Calculated properties

Task: estimate the r²SCAN result for LaTeF (P63/mmc) (remark: without LO-TO splitting).
Answer: highest Γ-point phonon frequency 256 1/cm

Q: What does r²SCAN give for Sn4PbSe5 (I4/m) (remark: without LO-TO splitting)?
A: The highest Γ-point phonon frequency is 129 1/cm.